First-principles data

[PBE] monoclinic K2Na3Ag3Se4 (Cm, No. 8): Ag–neighbour distance averaged over the 9 closest atoms = 3.142 Å, Na–neighbour distance averaged over the 9 closest atoms = 3.199 Å